RPBE//r2SCAN+rVV10 predicts that initially bare Ir(111), after adsorbing 11.8 F per nm² (0.76 nm² cell) (remark: r2SCAN+rVV10 missed its lab check on level shifts) has a work function of 7.84 eV and a change in work function from the unmodified surface of 2.49 eV.
r2SCAN+rVV10 predicts that initially bare TiN(100), after replacing 1.4 N per nm² by 3 Cl each (0.71 nm² cell) has a work function of 5.13 eV and a change in work function from the unmodified surface of 2.33 eV.
DFT-PBEsol gives a free-standing 1.2 nm thick (110) film of AlCo (space group Pm-3m, cubic) (6 atomic layers, with 8.9 O atoms/nm² adsorbed in an ordered layer on the top face) (remark: this method missed its lab check on elements' work functions) a work function (mean of the top and bottom faces) of 5.40 eV.
rev-vdW-DF2 predicts that Br-covered HfN(100) surface with Hf/N termination (atomic Br adlayer) (1.03 nm² cell) (remark: the program warned about an electronic state) has a work function (4.9 per nm²) of 5.43 eV, a mean Bader charge per adsorbate (4.9 per nm²) of -0.58 e, a work function (5.8 per nm²) of 5.39 eV, a mean Bader charge per adsorbate (5.8 per nm²) of -0.57 e, a work function (7.8 per nm²) of 5.41 eV and a mean Bader charge per adsorbate (7.8 per nm²) of -0.55 e.
r2SCAN+rVV10 gives bare W(110) following fluorine adsorption, 7.1 × 10¹⁴ cm⁻² F added (0.85 nm² cell) (remark: this method missed its lab check on level shifts) a work function of 5.23 eV and a change in work function from the unmodified surface of 0.30 eV.
r2SCAN+rVV10 gives an inhibitor layer of diethyl sulfide (bound by Et2S → C4H9S* + ½ H2) on Cu(111) (clean surface) (1.48 nm² cell, 0.7 molecules per nm²) a work function of 4.10 eV.
rev-vdW-DF2 predicts that AlCl* on Co(0001) (0.85 nm² cell) (remark: lies above a mixture of thinner and denser layers in rev-vdW-DF2) has a work function (3.5 per nm²) of 4.61 eV, a mean Bader charge per adsorbate (3.5 per nm²) of 0.81 e, a work function (4.7 per nm²) of 4.97 eV and a mean Bader charge per adsorbate (4.7 per nm²) of 0.85 e.
RPBE on rescaled r2SCAN geometries predicts that a free-standing 1.32 nm diameter [100] nanowire of Ta (space group Im-3m, cubic) (25 atoms per repeat) (remark: this method missed its lab check on elements' work functions) has a work function of 4.06 eV.
r2SCAN+rVV10 gives pseudomorphic Ta on Mg(0001) (1 monolayer) a work function of 4.77 eV, a shortest distance from the first layer to substrate Mg of 2.98 Å, a magnitude of the top layer's Hirshfeld spin moment per atom of 1.37 μB and a top layer's d-band centre relative to the Fermi level of 0.80 eV.
r2SCAN+rVV10 predicts that pseudomorphic Ti on TiN(111) with a full monolayer of O on the next N sites (1 monolayer) (remark: an idealized termination) has a work function of 4.38 eV, a shortest distance from the first layer to substrate O of 2.16 Å, a magnitude of the top layer's Hirshfeld spin moment per atom of 0.91 μB and a top layer's d-band centre relative to the Fermi level of 0.78 eV.
PBEsol on rescaled r2SCAN geometries gives a free-standing 1.06 nm thick (110) film of AlIr (space group Pm-3m, cubic) (5 atomic layers, with 7.9 H atoms/nm² adsorbed in an ordered layer on the top face) (remark: this method missed its lab check on elements' work functions) a work function (mean of the top and bottom faces) of 5.09 eV.
rev-vdW-DF2 predicts that an adlayer of atomic P on Ru(0001) (1.02 nm² cell) has a work function (13.8 per nm²) of 5.31 eV, a mean Bader charge per adsorbate (13.8 per nm²) of 0.01 e, a work function (15.7 per nm²) of 5.22 eV and a mean Bader charge per adsorbate (15.7 per nm²) of 0.02 e.
RPBE//r2SCAN+rVV10 predicts that bare Al(110) following fluorine adsorption, 8.9 × 10¹⁴ cm⁻² F added (0.90 nm² cell) (remark: a rebuilt layer, which a real surface needn't reach; r2SCAN+rVV10 missed its lab check on level shifts) has a work function of 5.36 eV and a change in work function from the unmodified surface of 1.33 eV.
r2SCAN+rVV10 gives pseudomorphic Ti on bare MgO(100) (3 monolayers) a work function of 4.08 eV, a shortest distance from the first layer to substrate O of 2.18 Å, a magnitude of the top layer's Hirshfeld spin moment per atom of 0.93 μB and a top layer's d-band centre relative to the Fermi level of 1.22 eV.
PBEsol on rescaled r2SCAN geometries gives a free-standing 1.13 nm thick (110) film of MoSi$_{2}$ (space group I4/mmm, tetragonal) (5 atomic layers, with 5.6 N atoms/nm² adsorbed in an ordered layer on the top face) (remark: this method missed its lab check on elements' work functions) a work function (mean of the top and bottom faces) of 4.65 eV.
rev-vdW-DF2 gives CH$_{3}$CH(CH$_{2}$)CH$_{3}$ adlayer on Al-terminated Al$_{3}$Ti(110) (1.4 nm² cell) a work function (0.7 per nm²) of 4.29 eV, a mean Bader charge per adsorbate (0.7 per nm²) of -0.71 e, a work function (2.9 per nm²) of 4.42 eV, a mean Bader charge per adsorbate (2.9 per nm²) of -0.70 e, a work function (3.6 per nm²) of 4.36 eV and a mean Bader charge per adsorbate (3.6 per nm²) of -0.69 e.